[B2GP-PLYP-D3(BJ)//ωB97X-D3(BJ)] dissociative (e,2e) reaction of gas-phase RuBr2 leading to neutral RuBr and the Br⁺ ion (remark: not checked against measurements; includes a large, rough spin-orbit shift): thermodynamic energy threshold E_thr at 0 K = 14.97 eV
[LAK on r²SCAN geometries] amorphous In-Ga mixed oxide with a molar In-to-Ga ratio of 1:1, O atom (neighbours Ga at 1.87 Å (which has 4 O), In at 2.10 Å (6 O), In at 2.11 Å (6 O); H at 2.11 Å; 2.11 Å from the defect) at interstitial H (charge 0; as H on metal; nearest metals Ga at 1.9 Å, Ga at 2.5 Å, In at 2.7 Å, Ga at 2.7 Å and In at 2.7 Å) (remark: a learned potential made the glass; this form is never the stable one in HSE06): ¹⁷O isotropic hyperfine coupling constant = -46.0 MHz, ¹⁷O hyperfine coupling Axx (smallest-magnitude principal value) = -16.0 MHz, ¹⁷O hyperfine tensor eigenvalue of second-largest magnitude = -17.0 MHz, ¹⁷O hyperfine tensor eigenvalue of greatest magnitude = -106 MHz
[ωB97M-V//ωB97X-D3(BJ)] gas-phase dissociation NEt2 → CH3CH2NCH2 + CH3, parent molecule: diethylaminyl radical (remark: not checked against measurements): dissociation energy at 0 K = 1.04 eV
[r²SCAN ΔSCF on r²SCAN+rVV10 geometries] amorphous Si3N4 with NH2 and NH surface densities of 4.3 and 4.3 nm⁻², respectively, C atom (bonded to 3 H and C) of intact adsorbed MeCHO, coverage 0.86 per nm² (remark: its lab check passed, but had no case like this; one small patch, and a learned potential made the glass; the surface is metastable, as it has a lower form; at best metastable, as a reacted form is lower): C 1s BE (vs. E_vac of the adsorbate-free surface, one-point calibration to experiment) = 289.21 eV
[rev-vdW-DF2] one Cu atom in W(110) (substitutional site, top surface layer): Cu height above the topmost atoms of the clean surface = -0.02 angstrom, off-centre displacement of the copper atom = 0.02 angstrom, Cu–W nearest-neighbour distance = 2.69 angstrom, QTAIM charge of Cu = -0.30 e, maximum relaxation distance of any host atom = 0.05 angstrom
[binary-encounter-Bethe (BEB) theory on Hartree-Fock orbitals with an ωB97M-V threshold] gaseous Ir(PF3)2, name: bis(trifluorophosphine)iridium (remark: not checked against measurements; Hartree-Fock's electronic state may differ from DFT's): ⟨σ_ion v⟩ for Maxwellian electrons at kT_e = 2 eV = 4.1e-16 m³/s, ⟨σ_ion v⟩ for Maxwellian electrons at kT_e = 3 eV = 2.8e-15 m³/s, ⟨σ_ion v⟩ for Maxwellian electrons at kT_e = 5 eV = 1.7e-14 m³/s, ⟨σ_ion v⟩ for Maxwellian electrons at kT_e = 10 eV = 8.9e-14 m³/s
[RPBE ΔSCF on r²SCAN+rVV10 geometries] bare Ir(111), Ge atom (in GeH; bonded to H, and to 3 Ir of the surface) of reacted GeH4 (split into GeH (on Ir) and 3 × H (on Ir)), coverage 0.98 per nm² (remark: its lab check passed, but had no case like this; a 3p hole stands in for the 3d one; other products may be lower): binding energy Eb of the germanium 3d5/2 level with respect to the Fermi energy after calibration to one experimental line = 29.43 eV
[HSE] O interstitial in amorphous In-Ga-Zn-O (In:Ga:Zn = 2:1:2), at a site where it rests at charge 0 as a peroxide ion, with O bonded to Ga at 1.93 Å, In at 2.32 Å, In at 2.50 Å, and O bonded to Ga at 1.99 Å, Zn at 2.05 Å (remark: a learned potential made the glass; not checked against measurements, and a related check on crystals missed; a single hole may be bound too weakly; one site in one model; includes a lasting rearrangement of the glass): U_eff = -0.84 eV
[RPBE//rev-vdW-DF2] CH3OH* → CH3O* + H* on Ru(0001): activation energy from the adsorbed reactant = 0.84 eV, ETS relative to the gas-phase reactant = 0.72 eV
[r²SCAN+rVV10] 2H-molybdenum disulfide, Ga_Mo (remark: this charge state isn't settled): Bader charge of the Ga atom in charge state -1 = 1.31 e
[LAK on r²SCAN geometries] InGaZnO4 in the amorphous phase, O atom (bonded to 1 In, 1 Ga and 1 Zn; 3.64 Å from the defect) at interstitial H (charge +1; as a hydroxyl; nearest metals Zn at 2.3 Å, Ga at 2.5 Å, Zn at 2.6 Å, Ga at 2.7 Å and Zn at 3.4 Å) (remark: such values missed their lab check; a learned potential made the glass): nuclear quadrupole coupling constant C_Q of ¹⁷O = 2.49 MHz
[r²SCAN+rVV10] polar Pca2_1 Hf0.5Zr0.5O2(001) slab between the (0001) faces of two zirconium electrodes shorted together, 8 cation planes thick, ordered alloy, hcp Zr strained to fit the film, abrupt single-domain model, polarization counted from cubic fluorite (remark: the same calculation in HSE06 missed its lab check; the electrode is strained by up to 6.6%; an electrode reconstructed): Schottky barrier for electrons ΦBn (P away from the contact) = 0.89 eV, electron barrier height for polarization directed toward the interface = 1.34 eV, Φp (P pointing away from the interface) = 3.71 eV, hole Schottky barrier height with polarization pointing toward the interface = 3.27 eV
[r²SCAN+rVV10] ZrO2:Ca (Pca2₁, 3.12% cation-site substitution, 1.56% of O sites vacant for charge balance), (111) film at +2% biaxial strain, one quasi-random Zr31CaO63 cell: crystal density = 5.779 g cm⁻³, effective polar phonon wavenumber = 278 cm⁻¹
[ωB97X-D3(BJ)] gaseous Cr(CO)6⁻, doublet, anion of: hexacarbonylchromium: shortest Cr–C bond length (central atom to ligand) = 1.831 angstrom, center-to-ligand d_max(Cr–C) = 2.260 angstrom, C-Cr-C bond angle (min.) = 83 degrees, largest carbon–chromium–carbon bond angle = 176 degrees
[harmonic transition-state theory on RPBE//rev-vdW-DF2] CHCHCHC(CH)CHC* → CCHCHC(CH)CHC* + H* on Rh(111): log10(k1/s⁻¹), forward step, T = 200 °C = 9.2, log10(k1/s⁻¹), forward step, T = 300 °C = 9.9, log10(k1/s⁻¹), forward step, T = 400 °C = 10.5, log10 of the reverse rate constant in s⁻¹ at 300 °C, per site at unit coverages = 8.1
[a collision-limit estimate on ωB97M(2)//PBE0-D3(BJ)] gas-phase reaction WCl3(OH)3 → WCl3(OH)2 + OH (remark: not checked against measurements): upper limit of log10 k∞ (k∞ in s⁻¹) at 200 °C = -14.3, upper limit of log10 k∞ (k∞ in s⁻¹) at 300 °C = -8.6, upper limit of log10 k∞ (k∞ in s⁻¹) at 400 °C = -4.6
[r²SCAN] diamond cubic Si in Fd-3m, interstitial Ge, net spin 0 μB at charge +2 and 1 μB at charge +1 (remark: one charge is never the lowest (negative U); such barriers missed their lab check, and real ones can be far lower): classical hole capture barrier at charge +1 from the configuration coordinate diagram = 0.08 eV
[HSE06+rVV10 on r²SCAN+rVV10 geometries] single V atom on unsupported 1H-phase MoS2 monolayer with one Mo atom removed (remark: the same calculation in r2SCAN+rVV10 missed its lab check): binding strength at the deepest site, measured from the isolated atom (positive if bound) = 12.12 eV, energy at the penetration transition state, referenced to the free atom = -6.34 eV, energy at the most stable site relative to an adatom on the pristine sheet = -10.12 eV, energy relative to an adatom on the pristine sheet at the transition state for passing through = -4.33 eV
[PBE0-D3(BJ)//ωB97X-D3(BJ)] the gas-phase dissociative electron attachment e⁻ + tBuCHO → (CH3)2CCHO + CH3⁻, parent molecule: 2,2-dimethylpropanal (remark: not checked against measurements): thermodynamic energy threshold E_thr at 0 K = 3.03 eV
[ωB97M-V//ωB97X-D3(BJ)] gaseous Lu(OH)2, name: dihydroxolutetium (remark: not checked against measurements): vertical IP = 6.09 eV, ionization energy (adiabatic) = 6.03 eV, vertical electron affinity EA_v = 0.85 eV, adiabatic electron affinity (AEA) = 0.94 eV, vertical photodetachment energy of the anion = 0.94 eV
[RPBE on r²SCAN+rVV10 geometries] one Rh atom adsorbed on 2% biaxially tensile-strained free-standing pristine monolayer h-BN (remark: the same calculation in r2SCAN+rVV10 missed its lab check): binding strength at the deepest site, measured from the isolated atom (positive if bound) = 0.73 eV, energy at the penetration transition state, referenced to the free atom = 4.90 eV
[transition-state theory on r²SCAN+rVV10] isolated Cu adatom on Cu(100) with 0.25 ML of Pb substituted into the surface layer (remark: not checked against measurements; the adatom is metastable, as it's lower once it enters or rearranges the surface; the added element's arrangement is assumed; the prefactor is assumed, and may be tenfold off): Γex per path for adatom exchange with a surface atom at 25 °C = 9.1e+07 s⁻¹, Γex per path for adatom exchange with a surface atom at 100 °C = 7.7e+08 s⁻¹, Γex per path for adatom exchange with a surface atom at 250 °C = 8.7e+09 s⁻¹, Γex per path for adatom exchange with a surface atom at 400 °C = 3.4e+10 s⁻¹
[ωB97X-D3(BJ)] gaseous RhH2(NH2)(CO)3: electric dipole moment = 1.87 D
[rev-vdW-DF2] solid Zr(C11H19NSi)Cl2 (C11H19NSi has SMILES CC(C)(C)[N-][Si](C)(C)c1ccc[cH-]1), molecular crystal, space group P-1, 2 formula units per primitive cell, hypothetical packing copied from the Ti analogue, an ordered model of a disordered crystal (remark: this method missed its lab check on differences between like compounds; this functional's sublimation energies depend on the pseudopotentials): electronic sublimation energy (no vibrational corrections) = 107.4 kJ mol⁻¹, ΔH_sub(298 K) estimated as ΔE_static − 2RT = 102.4 kJ mol⁻¹, negative of the intermolecular lattice energy = 110.6 kJ mol⁻¹, monomer relaxation energy E(optimized) − E(crystal geometry) = -3.3 kJ mol⁻¹